Computed values

We ran DFT (PBEsol) on HgSiSe in P21/m and found that its mean Si-site bond distance (CN = 6) is 2.653 Å. When monoclinic Sr$_{2}$SiH$_{8}$ in C2/m is calculated with r2SCAN meta-GGA, the mean Si-site bond distance (CN = 6) is 1.602 Å. When Y4Hf3Si3O18 in Cm is calculated with r2SCAN meta-GGA, the mean Si-site bond distance (CN = 6) is 1.879 Å.